Simulation summary

Ag2RbPS4 in I-42m
functional: LDA
remark: doubtful: it includes the strain energy of another functional's geometry
enthalpy of formation: -0.53 eV per atom